First-principles data

| Crystal | System | Functional | Remark | Result |
|---|---|---|---|---|
| gas-phase reaction Sn(OtBu)4 → Sn(OH)(OtBu)3 + Me2C=CH2 | - | ωB97M-V//PBE0-D3(BJ) | not checked against measurements | enthalpy of reaction at 298 K 71.2 kJ mol⁻¹; ΔG_rxn at 298 K and 1 bar 8 kJ mol⁻¹; ΔG_rxn at 500 K and 1 bar -37 kJ mol⁻¹; ΔG_rxn at 700 K and 1 bar -82 kJ mol⁻¹ |
| gas-phase reaction Zr(NMe2)3(NEtMe) → ZrH(NMe2)3 + MeN=CHMe | - | r2SCAN-D4//PBE0-D3(BJ) | not checked against measurements | enthalpy of reaction at 298 K 172.9 kJ mol⁻¹ |
| homogeneous gas-phase protolytic reaction between ScBr3 and CH3OH producing Sc(CH3O)Br2 and HBr | - | ωB97M-V//ωB97X-D3(BJ) | this method missed its lab check on transition metals' reaction enthalpies | ΔH_rxn at 298 K 5.2 kJ mol⁻¹; ΔGr at 1 bar and 100 °C 4.2 kJ mol⁻¹; ΔGr at 1 bar and 200 °C 4.2 kJ mol⁻¹; ΔGr at 1 bar and 300 °C 4.1 kJ mol⁻¹; ΔGr at 1 bar and 400 °C 3.9 kJ mol⁻¹ |
| gas-phase reaction Rh(Me-amd)(CO)2 + NH3 → Rh(NH2)(CO)2 + HMe-amd | Me-amd: N,N'-dimethylacetamidinato | ωB97M-V//PBE0-D3(BJ) | not checked against measurements | enthalpy of reaction at 298 K 132.6 kJ mol⁻¹; ΔG_rxn at 298 K and 1 bar 123 kJ mol⁻¹; ΔG_rxn at 500 K and 1 bar 113 kJ mol⁻¹; ΔG_rxn at 700 K and 1 bar 104 kJ mol⁻¹ |
| gas-phase formation of Rh(CH2CHCH2)2Cl and SiH2ClCH2CHCH2 from Rh(CH2CHCH2)3 and SiH2Cl2 via ligand exchange | - | ωB97M-V//ωB97X-D3(BJ) | not checked against measurements | ΔH_rxn at 298 K 43.9 kJ mol⁻¹; ΔGr at 1 bar and 100 °C 28.3 kJ mol⁻¹; ΔGr at 1 bar and 200 °C 25.3 kJ mol⁻¹; ΔGr at 1 bar and 300 °C 22.4 kJ mol⁻¹; ΔGr at 1 bar and 400 °C 19.8 kJ mol⁻¹ |
| the gas-phase abstraction Si(CH3)3(N(CH3)2) + CH3 → Si(CH3)3(N(CH2)(CH3)) + CH4 | - | CCSD(T)//ωB97X-D3(BJ) | - | ΔH_rxn at 298 K -56.4 kJ mol⁻¹ |
| gas-phase reaction SiI3OCH(CH3)2 → SiI2OCH(CH3)2 + I | - | ωB97M(2)//PBE0-D3(BJ) | not checked against measurements | enthalpy of reaction at 298 K 297.5 kJ mol⁻¹ |
| gas-phase formation of MoH(O)2F and AlH2F from MoO2F2 and AlH3 via ligand exchange | - | PW6B95-D3(BJ)//ωB97X-D3(BJ) | not checked against measurements | ΔH_rxn at 298 K -62.4 kJ mol⁻¹ |
| gas-phase protolysis Co(acac)2 + HCOOH → Co(HCOO)(acac) + Hacac | Hacac: acetylacetone (enol), acac: acetylacetonate | PW6B95-D3(BJ)//ωB97X-D3(BJ) | the same calculation in ωB97M-V missed its lab check on transition metals' reaction enthalpies | ΔH_rxn at 298 K 36.1 kJ mol⁻¹ |
| gas-phase reaction SiI3N(C(CH3)(NCH(CH3)2))(CH(CH3)2) → CH3CH(CH3)NC(CH3)NC(CH3)CH3 + SiHI3 | - | rev-vdW-DF2//PBE0-D3(BJ) | not checked against measurements | enthalpy of reaction at 298 K 152.8 kJ mol⁻¹ |
| the gas-phase reaction La(iPrCp)3 + HF → La(iPrCp)2F + iPrCpH | - | r2SCAN-D4//PBE0-D3(BJ) | not checked against measurements | enthalpy of reaction at 298 K -23.3 kJ mol⁻¹ |
| gas-phase reaction Hf(CH3)2Cp2 + SiH3OH → Hf(OSiH3)(CH3)Cp2 + CH4 | second reactant: a molecular model of a lone silanol, in its smallest model; surface modeled: silica | PW6B95-D3(BJ)//ωB97X-D3(BJ) | not checked against measurements | ΔH_rxn at 298 K -197.9 kJ mol⁻¹ |